First-principles data

crystal	symmetry	case	functional	remark	result
Sn2Si5	P1, triclinic	Al_{Si} (site 10 of 10), on 1 of 20 sublattice sites	HSE06 hybrid DFT	-	density of electronic states g(E) within roughly 0.4 eV on either side of the Fermi level 0.098 states/eV per atom
PtNi3Si4	P21/m	Zn substituting for Si (next to 6 Ni and 2 Si), 1 in 16	r2SCAN meta-GGA	-	density of electronic states g(E) within roughly 0.4 eV on either side of the Fermi level 0.252 states/eV per atom
Mg3LaAl8	P3m1	Ge substituting for Al (site 1 of 4), 12.5% Ge	WC	-	density of electronic states g(E) within roughly 0.4 eV on either side of the Fermi level 0.458 states/eV per atom
Sc2NbPt9	P4/mmm, tetragonal	-	DFT-LDA	-	density of electronic states g(E) within roughly 0.4 eV on either side of the Fermi level 0.410 states/eV per atom
Ti4MoWP4	P4/m, tetragonal	-	DFT-LDA	-	density of electronic states g(E) within roughly 0.4 eV on either side of the Fermi level 0.587 states/eV per atom; ΔH_mix relative to Ti2WP2 (P4/mbm) and Ti2MoP2 (P4/mbm) -0.868 meV/atom
V2Pd	Fd-3m, cubic	-	LDA (VWN)	-	density of electronic states g(E) within roughly 0.4 eV on either side of the Fermi level 0.980 states/eV per atom
Nb6WIr	Amm2, orthorhombic	vanadium substitutional on niobium (site 1 of 4), on 1 of 24 sublattice sites	r²SCAN+SOC	-	density of electronic states g(E) within roughly 0.4 eV on either side of the Fermi level 0.703 states/eV per atom
Sc4AsSb2Bi	P2/m	neutral As-on-Bi antisite, 32-atom cell	HSE12	-	density of electronic states g(E) within roughly 0.4 eV on either side of the Fermi level 0.101 states/eV per atom
Pd7Cu	Fm-3m, cubic	Zn_{Cu}, on 1 of 4 sublattice sites	optB86b-vdW	doubtful	density of electronic states g(E) within roughly 0.4 eV on either side of the Fermi level 1.305 states/eV per atom
fluorite-type platinum dialuminide	Fm-3m, cubic	-	r²SCAN+SOC	-	density of electronic states g(E) within roughly 0.4 eV on either side of the Fermi level 0.371 states/eV per atom
La5Ru2Zn	Fmmm	-	r2SCAN meta-GGA	-	density of electronic states g(E) within roughly 0.4 eV on either side of the Fermi level 0.926 states/eV per atom
Ge10SiC	Cm	-	r2SCAN meta-GGA	-	density of electronic states g(E) within roughly 0.4 eV on either side of the Fermi level 0.078 states/eV per atom
Ca2Mg3Ir	P63/mmc, hexagonal	-	DFT (PBEsol)	-	density of electronic states g(E) within roughly 0.4 eV on either side of the Fermi level 0.584 states/eV per atom
NiAs-type aluminum arsenide	-	Se_{Al}, on 1 of 18 sublattice sites	DFT-LDA	-	density of electronic states g(E) within roughly 0.4 eV on either side of the Fermi level 0.243 states/eV per atom
Zr6PdTe2	P31m, trigonal	V_{Zr}^0 (11-fold site), 27-atom host supercell	HSE06 hybrid DFT	-	density of electronic states g(E) within roughly 0.4 eV on either side of the Fermi level 0.540 states/eV per atom
NbWS2Se2	P3m1, trigonal	-	TASK	-	density of electronic states g(E) within roughly 0.4 eV on either side of the Fermi level 0.349 states/eV per atom